Calculated properties

WC predicts that In (P63/mmc) (remark: without LO-TO splitting) has a highest-frequency Γ mode without LO–TO splitting of 118 cm^-1. PBE gives MoN4NbTaW (Pmm2) (applied [100]–[010] shear of +1.5%) a near-Fermi-level density of states (DOS, window half-width ≈ 0.2 eV) of 0.404 states/eV per atom, a strain energy per atom of 1.218 meV per atom and a shear stress component of 2.487 GPa. PBEsol gives AsBaCdF (P4/nmm) (+3% [001] uniaxial strain, lateral dimensions fixed) an average nearest-neighbor distance of 2.713 Å, a shortest Ba–X distance (X in the first shell) of 2.649 Å and a largest Ba–ligand distance in the first coordination shell of 2.649 Å. PBEsol+D3 predicts that AlGaSe4Zn (I-4) has a volume per atom of 22.8 Å³ per atom.